Ga$_{7}$As$_{3}$Sb$_{4}$ [R3]; mBJ; calculated direct band gap: 0.989 eV